Calculated properties

Calculations on monoclinic Hf5NbC6 (010) (space group C2/m) (film 9.8 angstroms in thickness) with PBE yield a mean distance to the nearest neighbour of 2.187 Å, a distance between the film's outermost nuclei of 7.937 Å and a shortest distance between two atoms of 2.116 Å.
With LDA, we obtain for cubic Fe (001) (space group Fm-3m) (film 3.4 angstroms in thickness) a work function of 5.09 eV. Experiment gives Fe (Im-3m) a work function of 4.4 eV ((001) face, approximate value).
Calculations on rhombohedral KTiPBr (11-20) (space group R3m) (film 7.5 angstroms in thickness) with LDA (remark: doubtful: the cells may differ in a second way, such as a distortion that only some of them made, so their differences needn't come from the stated change) yield an electron affinity of 2.68 eV.
With PBE+D3, we obtain for the (11-20) surface of Al2AsBi (space group R3m) (8.4 Å film) an electron affinity of 3.81 eV.
With PBEsol, we obtain for a Sb substitutional on Se (Sb_Se) in rhombohedral Mn2SSe (space group R-3m) (substituted fraction x = 1/7) a lattice constant a of 3.636 Å, a lattice constant c of 17.85 Å, a mean distance from the doped site to its 6 nearest neighbours of 2.769 Å and a change in volume per atom of -0.547 %.
Calculations on a neutral vacancy on the In sublattice (V_In) in zinc blende InN (32 atoms/cell) with PBE+D3(BJ) yield a net spin moment of the cell of 3.075 μB and a largest spin moment on one atom of 0.431 μB.
With PBE+U, we obtain for wurtzite ZnO (10-10) (film 8.4 angstroms in thickness) an electron affinity of 4.63 eV. Measurements on it find an electron affinity of 4.6 eV (single crystal, (10-10) face, sputtered and annealed, extrapolated to time zero after annealing, ARUPS).
With SevenNet-l3i5 (machine-learned potential), we obtain for B3AlN4 (space group P3m1) a formation energy of -0.95 eV/atom.